First-principles data

1. ordered Hf$_{0.5}$Zr$_{0.5}$O$_{2}$ (No. 7), $\mathrm{Sr_{Hf}}$–$\mathrm{N_{O}}$ complex, polar orthorhombic phase, Hf and Zr in alternate (001) planes, charge 0, spin 1/2, on the O site with 2 Hf and 1 Zr at a mean 2.11 Å, about C1 symmetry, nucleus: O with 1 N at 1.38 Å, 2 Zr at 2.26 to 2.35 Å and 2 Hf at 2.37 to 2.64 Å, 1.38 Å from the atom with the most spin: hybrid DFT (HSE06) principal ¹⁷O hyperfine value (smallest in size) 10.6 MHz, principal ¹⁷O hyperfine value (middle in size) 14.4 MHz, principal ¹⁷O hyperfine value (largest in size) -69.9 MHz, core-polarization part of the isotropic ¹⁷O hyperfine coupling 21.0 MHz